r²SCAN+U gives PbCrO(BO3) (Pnma, #62) (600 K) a frequency at 50% cumulative lattice thermal conductivity for 100 nm grains of 54 cm⁻¹ and a frequency at 90% cumulative lattice thermal conductivity for 100 nm grains of 326 cm⁻¹. r²SCAN+U predicts that ferric vanadate (FeVO4) (Cmcm, #63) (300 K) has a frequency at 50% cumulative lattice thermal conductivity for 100 nm grains of 105 cm⁻¹ and a frequency at 90% cumulative lattice thermal conductivity for 100 nm grains of 298 cm⁻¹. r2SCAN gives KAgNpS3 (Cmcm, #63) (300 K) a frequency at 50% cumulative lattice thermal conductivity for 100 nm grains of 45 cm⁻¹ and a frequency at 90% cumulative lattice thermal conductivity for 100 nm grains of 103 cm⁻¹. r2SCAN gives strontium zinc oxide (SrZnO2) (R-3m, #166) (300 K) a frequency at 50% cumulative lattice thermal conductivity for 100 nm grains of 68 cm⁻¹ and a frequency at 90% cumulative lattice thermal conductivity for 100 nm grains of 156 cm⁻¹.